DFT results

We ran DFT (PBE) on ZnCdO2 (R-3m) and found that its formation energy is -1.12 eV per atom.
When HfSi5N8 (Pm) is calculated with DFT (PBE), the formation energy is -1.01 eV per atom.
We ran PET-OMat-S+D3(BJ) (machine-learned potential) on Ge3Si3N8 (R-3m) and found that its formation energy is -0.70 eV per atom.
When zinc-blende HfN is calculated with DFT (PBEsol), the formation energy is -1.62 eV per atom. Experiment gives HfN (B1, Fm-3m) a formation enthalpy of -88.2 kcal/mol (298 K).
We ran AM05 on In5P3As2 (R3m) (remark: doubtful: it includes the strain energy of another functional's geometry) and found that its formation energy is -0.20 eV per atom.
We ran r²SCAN+rVV10 on VReS4 (P-6m2) (remark: doubtful: it includes the strain energy of another functional's geometry) and found that its formation energy is -0.75 eV per atom.
When Ga8N5P3 (P3m1) is calculated with rSCAN (remark: doubtful: it includes the strain energy of another functional's geometry), the formation energy is -0.38 eV per atom.
We ran PW91 on Sr2NBr (R-3m) (remark: doubtful: it includes the strain energy of another functional's geometry) and found that its formation energy is -1.40 eV per atom.
When Sn2GeSi3N8 (Pm) is calculated with DFT (LDA) (remark: doubtful: it includes the strain energy of another functional's geometry), the formation energy is -0.71 eV per atom.
We ran PET-OMAD-S (machine-learned potential) on BaSrPd4P4 (C2/m) and found that its formation energy is -0.85 eV per atom.
When MoV2NbSe6 (R3) is calculated with PW91 (remark: doubtful: it includes the strain energy of another functional's geometry), the formation energy is -0.59 eV per atom.
When TaSi2 (Fddd) is calculated with DFT (PBEsol), the formation energy is -0.54 eV per atom. Experimentally, TaSi2 (P6222) has a formation enthalpy of -27.9 kcal/mol (298 K).
We ran DFT (LDA) on TiPbO3 (Amm2) (remark: doubtful: it includes the strain energy of another functional's geometry) and found that its formation energy is -2.58 eV per atom. In the lab, TiPbO3 (P4mm) shows a formation enthalpy of -1195 kJ/mol, or -2.4765 eV/atom (298 K).
When a 2D sheet of GeBiSbS4 is calculated with DFT (PBEsol), the formation energy is -0.26 eV per atom.
We ran DFT (PBEsol) on Au4CaSrAs4 (C2/m) and found that its formation energy is -0.49 eV per atom.
We ran MS2 on TiPbO2Te (P4mm) (remark: doubtful: it includes the strain energy of another functional's geometry) and found that its formation energy is -1.64 eV per atom.